1. rhombohedral CdInPSe (R3m), Se vacancy defect: r2SCAN+rVV10 with HSE06 band edges zero-phonon line for hole capture in charge state +1 0.97 eV, lattice relaxation energy for hole capture by the +1 charge state 0.75 eV, mean phonon energy of the q → q + 1 hole-capture transition with q = +1 12 meV, HR factor S, lower limit (h⁺ capture, charge state +1) 62.4, classical barrier ΔE_b for non-radiative hole capture in the +1 charge state 0.02 eV
2. tetragonal CdSiSb2 (I-42d), Sb vacancy defect: DD-RSH-CAM (remark: further charges may be stable) (1-/0) acceptor level above the valence band 0.01 eV, (1-/0) acceptor level below the conduction band 0.93 eV
3. tetragonal BaAg2O2 (I41/amd), Eu substitutional on Ag, host decomposition products as atomic reservoirs: r2SCAN with HSE06 band edges (remark: further charges may be stable) defect formation energy E^f for a mid-gap Fermi level 3.20 eV
4. MgZnSe (11.1% Mg) (F-43m), configurationally random alloy: r2SCAN+rVV10 formation energy -0.89 eV per atom
5. beta-La2WO6, Nb substitutional on W, 4a site at (0.05, 0.73, 0.82): DD-RSH-CAM (2+/3+) triple donor level above the valence band 1.16 eV, (2+/3+) triple donor level below the conduction band 4.63 eV, (1-/0) acceptor level above the valence band 1.97 eV, (1-/0) acceptor level below the conduction band 3.82 eV
6. monoclinic rubidium lithium molybdate (Cc), H interstitial: HSE06 (0/1+) donor level above the valence band 4.07 eV, (0/1+) donor level below the conduction band 2.06 eV, (1-/0) acceptor level above the valence band 5.17 eV, (1-/0) acceptor level below the conduction band 0.97 eV
7. gallium nitride, Cd substitutional on Ga paired with a Fe substitutional on Ga: r2SCAN (0/1+) donor level above the valence band 0.04 eV, (1-/0) acceptor level above the valence band 0.69 eV
8. Y3Ir2Ge3 (Cmcm), neutral Ge vacancy, site 8f at 0 0.13 0.04, Ge-rich: r2SCAN defect formation enthalpy ΔH_f 2.61 eV
9. 4H-silicon carbide, B substitutional on Si paired with a B substitutional on Si: r2SCAN E_bind (positive if bound) for (B_Si-B_Si)′′ formed from B_Si′ + B_Si′ -0.55 eV
10. NaSnS2 (R-3m), (10-14) surface, ending in NaSnS2 over NaSnS2: r2SCAN E_vac − E_F 4.26 eV
11. trigonal SrZnNiF6 (P-31c), (10-10) surface, outermost layer 4 F, subsurface ZnNi, from the bulk band edges: HSE06 valence band maximum below the vacuum level 8.25 eV
12. ferroelectric orthorhombic hafnium oxide, Sc substitutional on Hf paired with a Zr substitutional on Hf: HSE06 net spin magnetic moment m_s at defect charge +1 2 μ_B, net spin magnetic moment m_s at defect charge 0 1 μ_B, net spin magnetic moment m_s at defect charge -1 0 μ_B